Computed values

Compound; Space group; Theory; Result
LaYBi2; No. 166; r2SCAN+rVV10; "field gradient Vzz (Bi) 0.11 ×10²¹ V/m²; field gradient's asymmetry (Bi) 0.00; quadrupole coupling size (Bi) 1.10 MHz; highest NQR line (Bi) 0.184 MHz"
Li2PdO3; C2/m; DFT (r2SCAN); "hole mass (along a) 2.1 m_e; hole mass (along b) 2.4 m_e; hole mass (normal to the ab plane) 6.5 m_e"